formula & case & method & remark & result \\
\hline
α-cristobalite SiO₂(101) slab terminated by 4.9 single Si–OH groups per nm² of surface & etch step (*O)3ZrF + HF(g) → (*O)2ZrF2···*OH (HF adding across the Zr-O back bond; Zr in place of the reacting Si atom), 1.63 nm² cell & RPBE//r²SCAN+rVV10 & not checked against measurements; a lower adsorbed state, with the proton already passed, may exist & adsorption energy of the pre-reaction complex (negative if exothermic) -0.34 eV \\
Si(100)-(2×1), with one OH and one H on each dimer, and every OH on the same side of the row & reaction O-H* + SiH2Cl2 → O-SiH2Cl* + HCl (first ligand exchange), 1.18 nm² cell & HSE06-D3(BJ)//r²SCAN+rVV10 with a ωB97M-V cluster correction & not checked against measurements & energy of adsorption of the unreacted species (exothermic taken as negative) -0.56 eV; net energy change from isolated reactants to isolated products -0.49 eV; reaction energy from isolated reactants to adsorbed products (before desorption) -0.71 eV; volatile by-product desorption energy 0.22 eV \\
otherwise hydrogen-terminated Ge(110) surface & reaction AsH3(g) → AsH2* + H* (dissociative adsorption) at two bonded surface atoms (bare Ge and bare Ge), 1.36 nm² cell & r²SCAN+rVV10 & not checked against measurements & precursor-state adsorption energy before reaction (negative = bound) -0.66 eV; overall reaction energy, from the separated reactants to the product -1.83 eV \\
otherwise H-covered Si(001) with a (2×1) reconstruction & reaction SiCl4(g) → SiCl3* + Cl* (dissociative adsorption; SiCl3 goes to the Ge atom and Cl to the Si atom) at neighbouring atoms of two dimers in one row (bare Si and bare Ge), 2.36 nm² cell & HSE06-D3(BJ)//r²SCAN+rVV10 & not checked against measurements & precursor-state adsorption energy before reaction (negative = bound) -0.49 eV; overall reaction energy, from the separated reactants to the product -2.73 eV \\